Task: estimate the MACE-MPA-0 (machine-learned potential) result for BaZnGa2 (space group Cmcm).
Answer: volume 24 Å³/atom

Q: What does SevenNet-0 (machine-learned potential) give for TiAu4 (space group I4/m) (+1.5% uniaxial strain along [110])?
A: The volume is 18 Å³/atom.